Calculated properties

Al5As4In2Sb3 [R3m]
functional: HSE06
calculated energy band gap: 0.35 eV

Ag2RaS4Si [I-42m]
functional: DD-RSH-CAM
calculated energy band gap: 2.60 eV

HgZnS2 [Cm]
functional: PBEsol+U
calculated energy band gap: 0.59 eV

Cd2SSe [P-4m2], biaxial ε_∥ = +3%, (110) plane
functional: B3LYP
calculated energy band gap: 1.72 eV

CdO5SiSn [C2/c]
functional: PBEsol+D3
calculated energy band gap: 2.38 eV

Al2AsBi3GaIn [Pm], under 2 GPa pressure
functional: HSE06
calculated energy band gap: 0.00 eV

L12 Pd3Sn [Pm-3m]
functional: AM05
calculated energy band gap: 0.00 eV

AuBa2CoN [P4/mmm], under 4.5 GPa pressure
functional: PBEsol
calculated energy band gap: 0.00 eV

AlCaLa2 [P4/mmm]
functional: HISS+SOC
calculated energy band gap: 0.00 eV

BiITe [P3m1]
functional: LDA
calculated energy band gap: 1.06 eV
experiment: band gap 0.38 eV

TaNi5 [Cmmm], -2.25% biaxial strain in the (001) plane
functional: r2SCAN+rVV10
calculated energy band gap: 0.00 eV

ceria (CeO2) [Fm-3m], +2.4% uniaxial strain along [110], other dimensions held
functional: Hartree-Fock
calculated energy band gap: 13.82 eV
experiment: unstrained CeO2 (Fm-3m): band gap 3.2 eV (approximate value)